Computed values

Bis(cyclopentadienyl)cobalt adsorbed on a full inhibitor layer of aniline (bound by aniline → C6H6N* + ½ H2; 5.4 per nm²) on bare Cu(111) (1.48 nm² cell) was studied in transition-state theory on rev-vdW-DF2//r²SCAN+rVV10 (remark: not checked against measurements; with estimated vibrations), where its Arrhenius E_des for intact molecular desorption at 250 °C equals 0.50 eV, its log10 of the first-order rate constant for molecular desorption in s⁻¹ at 150 °C equals 10.5, its log10 of the first-order rate constant for molecular desorption in s⁻¹ at 250 °C equals 11.7 and its log10 of the first-order rate constant for molecular desorption in s⁻¹ at 350 °C equals 12.4. Within RPBE + defect scattering theory, a substitutional Ta impurity in Au (gold) (Fm-3m, No. 225) is found to have a residual resistivity per atomic percent in the dilute limit of 15.3 μΩ cm per at.%. The reaction Si-O + H2O → Si-OH + H-O of one molecule with one Si-O bond in glassy SiO2 (at one 1.62 Å bond picked as typical, with the attacked Si bonded to 4 O, and the leaving O to 2 Si at an angle of 128° to the bond, in the product) was studied in r²SCAN+rVV10 (remark: a learned potential made the glass), where its Bader atomic charge Q of the attacked silicon centre equals 3.26 e, its atoms-in-molecules (AIM) net charge of the leaving oxygen equals -1.46 e, its Bader charge on the O atom of the molecule equals -1.47 e and its atoms-in-molecules (AIM) net charge of the transferred hydrogen equals 0.66 e. A surface Ta atom (bonded to 10 Ta, and to O of the adsorbate; level with the adsorbate-free surface's top heavy atom; one of 2 alike) beside reacted H2O (split into OH (on Ta) and H (on Ta)) on bare (110)-oriented tantalum surface (coverage 0.81 per nm²) was studied in PBEsol ΔSCF on r²SCAN+rVV10 geometries (remark: other products may be lower), where its Ta 4f7/2 binding energy (referenced to the Fermi level, calibrated to one measured line) equals 22.04 eV and its Ta 4f7/2 core-level shift with respect to the substrate line equals 0.47 eV.